{"compound": "a bilayer of boron phosphide on MoSSe (S-Mo-Se from the bottom) midway between AbA Bc and AbA Ca stacking", "system": "sites lettered from the bottom, anions in capitals, strained to a common lattice", "method": "rev-vdW-DF2", "remark": "not checked against measurements; sensitive to the choice of valence shells", "energy relative to AbA Bc stacking [meV per unit cell]": 29.89, "interlayer spacing between the facing atomic planes [Å]": 3.538}